{"compound": "γ-glycine (C2H5O2N)", "system": "element: N", "method": "r²SCAN", "electric field gradient Vzz at the N site [10²¹ V/m²]": 2.45, "nitrogen quadrupole asymmetry parameter": 0.36, "¹⁴N quadrupolar coupling constant CQ [MHz]": 1.213, "position of the highest-frequency N-14 NQR line [MHz]": 1.019}
{"compound": "Al2(CN2)Br4", "space_group": "C2/m", "method": "r²SCAN+D4", "electric field gradient Vzz at the N site [10²¹ V/m²]": -3.35, "nitrogen quadrupole asymmetry parameter": 0.65, "position of the highest-frequency N-14 NQR line [MHz]": 1.510}